DFT (PBEsol) gives Al$_4$Ta$_3$C$_6$ [R$\bar{3}$m] an energy of formation of -0.3 eV per atom.